DFT results

We ran r²SCAN+DMFT at 600 K with a fixed double counting on ScNi3H [Pm-3m] (double counting: fixed, bands: r2scan, kelvin: 600) and found that its magnetic ions' share of the states at the poorer edge of the gap by DMFT, taken as 0 if there is no gap or a wide band sets it is 0.00 %. When LaW2N3 [I4/mmm] is calculated with r2SCAN, the volume is 14.0 Å³/atom. We ran r²SCAN+rVV10 on BiScS2 [C2/c, #15] and found that its density is 5.41 g/cm³, its energy above competing phases is 41 meV/atom, its cohesive energy is 4.65 eV/atom and its states at Fermi level is 0.13 per eV per atom. We ran r2SCAN on Ta2W3Mo2 [R-3m] and found that its formation energy is -0.13 eV/atom. When W3Pb [P4/nmm] is calculated with r2SCAN, the formation energy is 0.05 eV/atom. When CuCoB2O5 [P4_2/mcm, #132] is calculated with r²SCAN+U, the volume is 12.7 Å³/atom. We ran r2SCAN on CuFeO(AsO4) [Pnnm, #58] and found that its shear modulus is 36 GPa and its Young's modulus is 93 GPa. We ran r²SCAN+U+rVV10 on Pb4Fe3ScO4(BO3)4 [P-1, #2] and found that its shear modulus is 37 GPa and its Young's modulus is 97 GPa. We ran r2SCAN on MgCoC [P2/m, #10] (remark: the magnetic order is undecided) and found that its magnetic moment is 0.60 μB/atom. We ran r²SCAN+rVV10 on a (105)-oriented Ba2Zn4Mn2As2Te5 surface [I-4m2, #119] and found that its surface energy is 0.66 J/m2. When BaMgS2 [Pnma, #62] is calculated with diffusion Monte Carlo on cohesion (with LDA's fixed nodes, against r²SCAN+rVV10), the correction by diffusion Monte Carlo to the cohesive energy is -0.23 eV per atom. When spinel Ti2SiN4 is calculated with HSE06, the calculated band gap is 0.22 eV. We ran r2SCAN on a (1-10)-oriented LiAgSn2F10·2H2O surface [P1, #1] and found that its surface energy is 0.20 J/m2. When PtSnS2 [I4/mmm, #139] is calculated with r²SCAN+rVV10, the calculated band gap is 0.00 eV. When NbW3O8 [Pmmm, #47] is calculated with r²SCAN+U, the density is 9.08 g/cm³ and the states at Fermi level is 0.156 per eV per atom. When Cs2HgP [R-3m] is calculated with r²SCAN+rVV10, the shear modulus is 8 GPa and the Young's modulus is 20 GPa.